Simulation summary

Crystal, Space group, System, Method, Voronoi spin population of the atom [electrons], net s-electron spin within the atom's projector augmented-wave sphere [electrons], p contribution to the site's PAW-sphere spin magnetisation [electrons]
diamond cubic Si, Fd-3m, "interstitial Zr, charge +1, spin 3/2, about Td symmetry, nucleus: Si with 4 Si at 2.35 to 2.36 Å, 6.1 Å from the atom with the most spin, mean of 24 alike", HSE06, 0.010, 0.001, 0.002